## YScInN3 (space group Amm2)
DFT-PBEsol results
remark: doubtful: it includes the strain energy of another functional's geometry
ΔE_mix vs. Cmcm YSc2N3 and Cmcm YIn2N3: 25.22 meV/atom